First-principles data

ordered In0.5Ga0.5S [No. 186]
functional: r²SCAN+D3(BJ)
volume: 23.8 Å³/atom

La2Pd4GaAl3 [C222], Hf substituting for La, 1 in 6
functional: DFT-PBEsol
substitution energy: 1.62 eV

4Hc-tantalum(IV) selenide, Si_Se defect (site 2 of 4), x_Si = 12.5%
functional: r²SCAN+rVV10
mean distance from the doped site to its 3 nearest neighbours: 2.513 Å
change in volume per atom: -4.087 %

TaNbCr2B4 [No. 8]
functional: DFT (r2SCAN)
volume: 9.9 Å³/atom

CaTiIr2Ge [No. 119], (100)-oriented surface, slab thickness = 4.0 Å
functional: hybrid DFT (HSE06)
calculated band gap: 0.00 eV

Mg5Y6Bi [No. 71], neutral V_Mg defect (site 2 of 3), 24-site supercell, all Δμ = 0 relative to the elemental phases
functional: r²SCAN+SOC
remark: doubtful: it includes the strain energy of another functional's geometry
formation energy: 1.91 eV

SrMg4Zn [No. 51], neutral Sr_Mg defect (next to 8 Mg, 2 Sr and 2 Zn), 24 atoms/cell
functional: SCAN
density of states within about 0.4 eV of the Fermi level: 0.484 states/eV per atom

PdZnIn4 [No. 123]
functional: hybrid DFT (HSE06)
remark: doubtful: it includes the strain energy of another functional's geometry
formation energy: -0.27 eV/atom

RuPtNi3Al5 [No. 99], Zn_Al defect (site 2 of 5), 1 out of 20
functional: DFT (r2SCAN)
density of states within about 0.4 eV of the Fermi level: 0.404 states/eV per atom

Li8N2Te [No. 109], P_Te defect, 1 out of 4
functional: DFT (r2SCAN)
substitution energy: 2.18 eV

BaAlAsPO8 [No. 156]
functional: DFT-PBEsol
transverse speed of sound in a polycrystal: 3.038 km/s
elastic Debye temperature: 417.9 K

dibarium silicide (Ba2Si) [No. 62], (010)-oriented surface, slab thickness = 10.5 Å
functional: HSEsol
ionization potential: 2.22 eV

SnPt4Se10 [P-3m1], Ga substituting for Sn, 1 in 4
functional: rev-vdW-DF2
density of states within about 0.4 eV of the Fermi level: 0.195 states/eV per atom

Ta5Nb4Pt, film, in (110) orientation,, around 9 Å thick, {110} surface in the parent cubic setting, substitutional Zr on the outermost Nb sites
functional: DFT (r2SCAN)
work function: 4.23 eV

InCrGaF6 [No. 5], neutral F_i defect, 27 atoms/cell
functional: LDA+U
net spin moment of the cell: 11 μB
largest spin moment on one atom: 3.767 μB

ordered Si0.25Ge0.75S [No. 5]
functional: rev-vdW-DF2
formation energy: -0.33 eV/atom

CaNbO3 [No. 161], Fe_Ca defect, 1 out of 6
functional: hybrid DFT (HSE06)
remark: doubtful
net spin moment of the cell: 2.852 μB

InGa2Te3 [C2/m], sheet, 2 layers
functional: PET-OMAD-S+D3(BJ) (machine-learned potential)
cleavage energy: 0.51 J/m2

K2PdF3Br [No. 38], (010)-oriented surface, slab thickness = 19.8 Å
functional: HISS+SOC
ionization potential: 6.23 eV

GeSi5 [No. 31], Ga_Ge defect, 1 out of 4
functional: DFT-PBEsol
substitution energy: 0.58 eV

dititanium trioxide (Ti2O3) [No. 71]
functional: PBEsol+DMFT
largest lasting moment of a d shell in the paramagnet: 0.172 μB
largest instantaneous moment of a d shell: 1.341 μB

La2NiPtPd4B [No. 107]
functional: DFT-PBEsol
volume: 16.5 Å³/atom

Sc3S2 [R-3m], neutral S vacancy, 35-atom cell, Sc-rich
functional: PET-OMat-S (machine-learned potential)
formation energy: 0.34 eV

CuInBrI3 [P1]
functional: DD-RSH-CAM
calculated widest gap near the Fermi level: 4.213 eV
calculated gap between filled and empty levels: 4.213 eV

In2Al4As3Sb3 [Cm]
functional: PET-OMat-S (machine-learned potential)
bulk modulus: 51 GPa

TlGeI3 [No. 62], neutral V_Tl defect, 40-site supercell, all Δμ = 0 relative to the elemental phases
functional: DFT (r2SCAN)
formation energy: 1.87 eV

LiFePb2O6 [R3], neutral Li vacancy, 40-atom cell, from the pure elements
functional: BEEF-vdW
remark: doubtful: it includes the strain energy of another functional's geometry
formation energy: 3.76 eV

W3MoSe4Te4 [No. 187], neutral Mo_W defect (next to 3 Se and 3 Te), 48-site supercell, all Δμ = 0 relative to the elemental phases
functional: PET-OMat-S (machine-learned potential)
remark: doubtful: it includes the strain energy of another functional's geometry
formation energy: -0.52 eV

Ca3La2 [R-3m], (11-20) surface, 5.6 Å film
functional: DFT-PBEsol
surface energy: 0.72 J/m2

KBaHgSb [No. 216], (110)-oriented surface, slab thickness = 8.7 Å
functional: DFT (r2SCAN)
electron affinity: 2.42 eV

CaPdZnGa [No. 160], (11-20)-oriented surface, slab thickness = 6.5 Å
functional: hybrid DFT (HSE06)
work function: 3.21 eV

Y3AlN [No. 63], neutral V_Y defect (14-fold site), 30 atoms/cell
functional: DFT (r2SCAN)
density of states within about 0.4 eV of the Fermi level: 0.653 states/eV per atom